Calculated properties

Q: What does r2SCAN+rVV10 give for tricarbonyl(trimethylenemethane)ruthenium adsorbed on a full inhibitor layer of acetylacetone (enol) (bound by Hacac → C5H7O2* + ½ H2; 3.3 per nm²) on clean (110) surface of molybdenum (surface cell area 1.54 nm²)?
A: The closest H···H contact between the adsorbed molecule and the inhibitor layer is 2.11 Å, the Ru height of the precursor above the pristine layer's top heavy atom is 3.0 Å and the net QTAIM (Bader) charge of the adsorbed species is -0.01 e.